Computed values

PET-OMat-S (machine-learned potential) predicts that orthorhombic Nb3V3Fe2 in Fmmm (Fmmm configuration, 50% heteroatomic pairs) has an energy difference ΔE with respect to the Fmmm arrangement having 75% dissimilar-atom pairs of -16.18 meV per atom.